DFT results

[r2SCAN] alpha-PbO2-type zinc difluoride, temperature: 300: lattice thermal conductivity along the most conductive direction at room temperature (BTE, r2SCAN) = 5.74 W/mK, lowest principal lattice thermal conductivity at room temperature from the phonon Boltzmann equation with r2SCAN force constants = 4.96 W/mK, κph anisotropy ratio (max/min, 300 K, r2SCAN-BTE) = 1.16, isotopically pure average lattice thermal conductivity at room temperature (r2SCAN, BTE) = 5.27 W/mK, ⟨Γ/ω⟩ (phonon BTE, r2SCAN, 300 K) = 3.2 %, coherence fraction κC/(κP + κC) at room temperature from r2SCAN BTE calculations = 11 %
[r2SCAN] strontium lithium nitridoaluminate (space group P1̄): lattice thermal conductivity along the most conductive direction at room temperature (BTE, r2SCAN) = 7.94 W/mK, MFP below which phonons contribute 50% of κ_lat at room temperature (r²SCAN, BTE) = 74.7 nm, isotopically pure average lattice thermal conductivity at room temperature (r2SCAN, BTE) = 6.81 W/mK, fractional four-phonon contribution to the inverse lifetime of heat-carrying phonons at room temperature from Boltzmann transport theory at the r2SCAN level = 6 %
[r2SCAN] double perovskite Ba2ScTaO6 (space group Fm-3m), temperature: 300, grain: 20: lattice thermal conductivity along the most conductive direction at room temperature (BTE, r2SCAN) = 7.53 W/mK, isotopically pure average lattice thermal conductivity at room temperature (r2SCAN, BTE) = 7.56 W/mK, fractional four-phonon contribution to the inverse lifetime of heat-carrying phonons at room temperature from Boltzmann transport theory at the r2SCAN level = 8 %, MFP below which phonons contribute 50% of κ_lat at room temperature (r²SCAN, BTE) = 24.4 nm
[r2SCAN] hexagonal neodymium orthophosphate: lattice thermal conductivity along the most conductive direction at room temperature (BTE, r2SCAN) = 6.83 W/mK, MFP below which phonons contribute 50% of κ_lat at room temperature (r²SCAN, BTE) = 32.5 nm, isotopically pure average lattice thermal conductivity at room temperature (r2SCAN, BTE) = 4.85 W/mK, fractional four-phonon contribution to the inverse lifetime of heat-carrying phonons at room temperature from Boltzmann transport theory at the r2SCAN level = 7 %
[r2SCAN] La₂YbS₄ (space group I4̄2d), temperature: 300: lattice thermal conductivity along the most conductive direction at room temperature (BTE, r2SCAN) = 1.33 W/mK, lowest principal lattice thermal conductivity at room temperature from the phonon Boltzmann equation with r2SCAN force constants = 1.21 W/mK, κph anisotropy ratio (max/min, 300 K, r2SCAN-BTE) = 1.10, isotopically pure average lattice thermal conductivity at room temperature (r2SCAN, BTE) = 1.29 W/mK, ⟨Γ/ω⟩ (phonon BTE, r2SCAN, 300 K) = 2.7 %, coherence fraction κC/(κP + κC) at room temperature from r2SCAN BTE calculations = 15 %
[r2SCAN] FrB3O5 (space group P212121), temperature: 300: lattice thermal conductivity along the most conductive direction at room temperature (BTE, r2SCAN) = 1.77 W/mK, isotopically pure average lattice thermal conductivity at room temperature (r2SCAN, BTE) = 1.26 W/mK, fractional four-phonon contribution to the inverse lifetime of heat-carrying phonons at room temperature from Boltzmann transport theory at the r2SCAN level = 18 %, MFP below which phonons contribute 50% of κ_lat at room temperature (r²SCAN, BTE) = 2.4 nm
[r2SCAN] Ag₃TaTe₄ (space group P4̄3m), temperature: 300: lattice thermal conductivity along the most conductive direction at room temperature (BTE, r2SCAN) = 2.43 W/mK, isotopically pure average lattice thermal conductivity at room temperature (r2SCAN, BTE) = 2.44 W/mK, fractional four-phonon contribution to the inverse lifetime of heat-carrying phonons at room temperature from Boltzmann transport theory at the r2SCAN level = 28 %, MFP below which phonons contribute 50% of κ_lat at room temperature (r²SCAN, BTE) = 102.6 nm
[r2SCAN] LuAlTeO₆ (space group P312), temperature: 300: lattice thermal conductivity along the most conductive direction at room temperature (BTE, r2SCAN) = 14.10 W/mK, isotopically pure average lattice thermal conductivity at room temperature (r2SCAN, BTE) = 13.36 W/mK, fractional four-phonon contribution to the inverse lifetime of heat-carrying phonons at room temperature from Boltzmann transport theory at the r2SCAN level = 3 %, MFP below which phonons contribute 50% of κ_lat at room temperature (r²SCAN, BTE) = 64.0 nm
[r2SCAN] RhBO3 (space group R-3c), temperature: 300: lattice thermal conductivity along the most conductive direction at room temperature (BTE, r2SCAN) = 64.87 W/mK, isotopically pure average lattice thermal conductivity at room temperature (r2SCAN, BTE) = 63.23 W/mK, fractional four-phonon contribution to the inverse lifetime of heat-carrying phonons at room temperature from Boltzmann transport theory at the r2SCAN level = 3 %, MFP below which phonons contribute 50% of κ_lat at room temperature (r²SCAN, BTE) = 153.1 nm, κ_lat along the a axis at room temperature from the phonon Boltzmann equation in r2SCAN = 64.87 W/mK, κph(300 K) parallel to b from the Peierls–Boltzmann equation at the r²SCAN level = 64.87 W/mK
[r2SCAN] LAO (space group Imma), temperature: 300: lattice thermal conductivity along the most conductive direction at room temperature (BTE, r2SCAN) = 11.24 W/mK, lowest principal lattice thermal conductivity at room temperature from the phonon Boltzmann equation with r2SCAN force constants = 9.61 W/mK, κph anisotropy ratio (max/min, 300 K, r2SCAN-BTE) = 1.17, isotopically pure average lattice thermal conductivity at room temperature (r2SCAN, BTE) = 10.66 W/mK, ⟨Γ/ω⟩ (phonon BTE, r2SCAN, 300 K) = 2.1 %, coherence fraction κC/(κP + κC) at room temperature from r2SCAN BTE calculations = 7 %
[r2SCAN] CsUTaO₆ (space group Pnma), temperature: 300: lattice thermal conductivity along the most conductive direction at room temperature (BTE, r2SCAN) = 1.40 W/mK, isotopically pure average lattice thermal conductivity at room temperature (r2SCAN, BTE) = 1.37 W/mK, fractional four-phonon contribution to the inverse lifetime of heat-carrying phonons at room temperature from Boltzmann transport theory at the r2SCAN level = 13 %, MFP below which phonons contribute 50% of κ_lat at room temperature (r²SCAN, BTE) = 3.5 nm
[r2SCAN] CaTm₂S₄ (space group Pnma): lattice thermal conductivity along the most conductive direction at room temperature (BTE, r2SCAN) = 5.30 W/mK, MFP below which phonons contribute 50% of κ_lat at room temperature (r²SCAN, BTE) = 46.9 nm, isotopically pure average lattice thermal conductivity at room temperature (r2SCAN, BTE) = 3.65 W/mK, fractional four-phonon contribution to the inverse lifetime of heat-carrying phonons at room temperature from Boltzmann transport theory at the r2SCAN level = 4 %